## Sr2ZnGeN(010) slab (space group P21/m, #11), 3.8 Å thick film
DFT (PBEsol) results
electron affinity χ: 1.90 eV

## Mg2CdSe3 (space group Cc), (010) surface, 12.7 Å film
DFT-LDA results
electron affinity χ: 4.23 eV